{"compound": "XeF8Te", "space_group": "#148", "system": "(3-2-12)-oriented surface", "method": "r²SCAN+rVV10", "surface energy [J/m²]": 0.08}
{"compound": "PdMo13S26", "space_group": "R3", "method": "HSE06+D3", "calculated band gap [eV]": 1.33}
{"compound": "LaTlO3", "space_group": "#62", "method": "DFT (PBEsol)", "density [g/cm³]": 8.67, "energy above competing phases [meV/atom]": 47}
{"compound": "L12 Fe3Ga", "space_group": "Pm-3m", "method": "DFT (r2SCAN)", "shear modulus [GPa]": 60, "Young's modulus [GPa]": 161}
{"compound": "GaInLi2Si2Te2Se6", "space_group": "#1", "method": "hybrid DFT (HSE06)", "calculated band gap [eV]": 2.99}
{"compound": "CoMn3V2", "space_group": "#123", "method": "DFT (r2SCAN)", "shear modulus [GPa]": 88, "Young's modulus [GPa]": 215}
{"compound": "CaBAsO5", "space_group": "#144", "method": "DFT (r2SCAN)", "bulk modulus [GPa]": 103}
{"compound": "Al2Zn2Se5", "space_group": "#4", "method": "HSEsol", "energy of formation [eV per atom]": -0.90}
{"compound": "orthorhombic MgSiN2", "system": "(010)-oriented surface", "method": "DFT (r2SCAN)", "remark": "on (010), C next to Mg, H to Mg and N", "barrier to splitting gaseous CH4 in r2SCAN [eV]": 0.62, "barrier to splitting adsorbed CH4 in r2SCAN [eV]": 0.82, "transition-state energy for splitting CH4 in r2SCAN [eV]": 0.62}
{"compound": "Ga4Co8Sc18GeSi", "space_group": "#123", "method": "DFT (r2SCAN)", "remark": "the magnetic order is undecided", "largest atomic moment [μB]": 1.43, "magnetisation [T]": 0.17, "size of the spin polarisation at Fermi level [%]": 61, "lead of parallel spins over the best other order [meV per magnetic atom]": 1}
{"compound": "VTa3P4", "space_group": "#25", "method": "DFT (r2SCAN)", "density [g/cm³]": 9.84, "energy above competing phases [meV/atom]": 26, "cohesive energy [eV/atom]": 6.23, "states at Fermi level [per eV per atom]": 0.06}
{"compound": "NbTaC2", "space_group": "#166", "system": "(10-14)-oriented surface, sites: 2", "method": "RPA, on RPBE's structures", "adsorption energy of CO in the RPA [eV]": -0.56}
{"compound": "InNi2Y2", "space_group": "#65", "method": "DFT (PBEsol)", "energy of formation [eV per atom]": -0.55}
{"compound": "CoTiPo", "space_group": "#216", "method": "DFT (r2SCAN)", "volume [Å³ per atom]": 18.7}
{"compound": "UCoBa2O6", "space_group": "#225", "method": "r²SCAN+U", "shear modulus [GPa]": 52, "Young's modulus [GPa]": 137}
{"compound": "Ba2OTe", "space_group": "#129", "system": "potassium incorporated on the barium sublattice (KBa)", "method": "the study of a defect (r²SCAN, against HSE06's band edges, with one trapped carrier's self-interaction removed)", "defect's formation energy in mid-gap, under the growth that favours it [eV]": 0.40}